At the HSE06 level, a vacancy of Ga in zinc-blende GaP (F-43m) (charge -1, spin 1, about C3v symmetry, nucleus: P with 3 Ga at 2.34 to 2.36 Å, with the most spin, mean of 3 alike) (remark: the isotropic part lacks core polarization) shows a ³¹P Fermi contact hyperfine constant of 247 MHz and a ³¹P dipolar HFC A_dip (A∥ = A_iso + 2A_dip) of 76.4 MHz.

According to r2SCAN+rVV10, the etch step (*N)2SnF2 + HF(g) + H2O(g) → (*N)SnF3···*NH + H2O(g) (HF adding across the Sn-N back bond, with H2O as the proton's relay; once the site has reacted with 1 HF; Sn in place of the reacting Si atom; the site also has a dative bond to *NH2) on β-Si₃N₄(0001) slab capped with 6.0 NH₂/nm² and 6.0 NH/nm² (1.50 nm² surface cell) has a newly formed Sn–F bond distance in the product state of 2.04 Å and a newly formed N–H bond distance in the product state of 1.03 Å.

According to ωB97M-V//ωB97X-D3(BJ), CuS⁺ → S⁺ + Cu (gas phase) (remark: not checked against measurements) has a ΔE of dissociation at 0 K of 4.76 eV.

According to a collision-limit estimate on ωB97M(2)//PBE0-D3(BJ), the gas-phase reaction Hf(NH2)(NMe2)3 → Hf(NMe2)3 + NH2 (remark: not checked against measurements) has an upper bound on log10(k∞/s⁻¹) at 200 °C of -31.8, an upper bound on log10(k∞/s⁻¹) at 300 °C of -23.3 and an upper bound on log10(k∞/s⁻¹) at 400 °C of -17.2.

At the LAK on r2SCAN geometries level, an In atom (bonded to 7 O at 2.17 to 2.44 Å) in amorphous oxide with a metal composition of In:Ga:Zn = 10:1:1 (no defects, quench #3) (remark: such values missed their lab check, which had only other elements; a learned potential made the glass) shows a C_Q (e²qQ/h) of ¹¹⁵In of -119 MHz.

According to LDA, Pca2₁ ZrO₂ with 6.25% La on cation sites, compensated by vacancies on 1.56% of O sites ((111) film, in-plane biaxial strain -2%, a single quasi-random Zr₃₀La₂O₆₃ configuration) (remark: not checked against measurements) has a unit-cell dimension a of 5.192 Å, a b of 5.020 Å and a cell parameter c of 5.069 Å.

At the harmonic transition-state theory on RPBE//rev-vdW-DF2 level, the reaction C2H6* → C2H5* + H* on Si-terminated CoSi2(111) shows a lg(k_rev/s⁻¹) at 300 °C, site-normalised, unit coverages of 2.0 and a log10 γ at 300 °C, γ = reaction probability per gas-surface collision of -15.6.

At the r2SCAN level, W_Ta-V_Ta in Ta (Im3̄m) (minimum-energy geometry along the jump path) (remark: the same calculation in PBEsol missed its lab check) shows a lowest principal value of the force dipole tensor (positive when it dilates the crystal) of -13.8 eV, a middle principal value of the elastic dipole tensor Pij (positive = expands the crystal) of -12.8 eV and a maximum eigenvalue of the elastic dipole tensor Pij (positive = expansive) of -12.8 eV.

According to optB88-vdW//r2SCAN+rVV10, the reaction O-H* + MoCl5 → O-MoCl4* + HCl on O-covered TiN(111) (1 ML O in the sites the next N layer would occupy), 1/3 of the O carrying H (0.93 nm² supercell) (remark: not checked against measurements) has a ΔEr for forming the adsorbed products from the non-interacting reactants of -1.06 eV, a reaction energy from the separated reactants to the separated products of -0.94 eV and a gaseous product desorption energy of 0.13 eV.

According to r2SCAN, InP (F-43m) (under a constant hydrostatic tension of 2 GPa, in shear on (111) along [11-2], other stresses relaxed, stress and strain counted from the hydrostatic state) has a length of the most stretched In–P bond at 17.5% shear strain of 2.607 Å, a length of the most stretched In–P bond at 21% shear strain of 2.615 Å, a length of the most stretched In–P bond at 24.5% shear strain of 2.625 Å, a length of the most stretched In–P bond at 28% shear strain of 2.635 Å, a length of the most stretched In–P bond at 31.5% shear strain of 2.647 Å and a length of the most stretched In–P bond at 35% shear strain of 2.659 Å.

At the LAK + Boltzmann transport with a constant mean free path level, CuAu-type InMg (structure optimized with r2SCAN) (remark: not checked against measurements) shows an orbital MR (B ⊥ I, Bλ = 100 T nm, three-axis average) of 1.0 %, an orbital MR (B ⊥ I, Bλ = 1000 T nm, three-axis average) of 23 %, a longitudinal orbital magnetoresistance Δρ/ρ at Bℓ = 100 T nm, averaged over three axes of 0.32 % and a longitudinal orbital magnetoresistance Δρ/ρ at Bℓ = 1000 T nm, averaged over three axes of 5.3 %.

At the TASK on r2SCAN geometries level, InGaZnO4 (R3m) with Sn on 11.1% of the Ga sites (1.4×10²¹ cm⁻³) (crystal with Ga and Zn in separate layers, periodic array of neutral dopants, at the undoped r2SCAN lattice, no spin-orbit coupling) (remark: the same calculation in HSE06 missed its lab check) shows a m_opt,∥c (undoped host, RBA, matched electron concentration) of 0.557 mₑ and a rigid-band optical mass m*_opt perpendicular to c of the undoped crystal at matched electron density of 0.444 mₑ.

At the r2SCAN-D4//ωB97X-D3(BJ) level, the gas-phase dissociative ionization e⁻ + AlMe2(dmp) → AlMe(dmp) + CH3⁺ + 2 e⁻ (dmp: 3-dimethylaminopropyl) (remark: not checked against measurements) shows a thermodynamic threshold (T = 0 K) of 13.51 eV.

According to r2SCAN, an O atom (bonded to 1 In, 1 Ga and 1 Zn; 3.04 Å from the defect) at interstitial H (charge -1; as H on metal; nearest metals In at 1.8 Å, Zn at 1.9 Å, Zn at 2.1 Å, Zn at 2.3 Å and In at 3.2 Å) in amorphous InGaZnO₄ quenched at 3 K/ps (remark: such values missed their lab check; a learned potential made the glass; usually not the lowest form at this charge; includes a lasting rearrangement of the glass) has a C_Q(¹⁷O) of 4.78 MHz and an EFG asymmetry parameter η of 0.52.

According to scalar-relativistic r2SCAN, an isolated neutral Be–Hf atom pair (Φ = V/VC, with VC the bare-nucleus Coulomb repulsion, lowest electronic state found) (remark: not checked against measurements; lacks spin-orbit coupling, which matters here) has a screening function Φ(R = 1.3 Å) of 0.00302, a screening function Φ(R = 1.4 Å) of 0.00220, a screening function Φ(R = 1.5 Å) of 0.00161, a screening function Φ(R = 1.6 Å) of 0.00117, a screening function Φ(R = 1.8 Å) of 0.000588 and a screening function Φ(R = 2 Å) of -0.000101.

At the r2SCAN + one-dimensional multiphonon theory with HSE06 coupling level, Moᵢ in monoclinic HfO₂ (P2₁/c) (μ_tot(q = +2) = 2 μB, μ_tot(q = +1) = 1 μB, q = +1 in a metastable atomic configuration) (remark: from an extrapolated curve; other routes probably dominate; depends on where the coupling is taken; such values missed their lab check badly, and real capture can be far faster) shows an electron capture cross section by direct multiphonon emission at room temperature for the defect in charge state +2 of 1.1e-19 cm².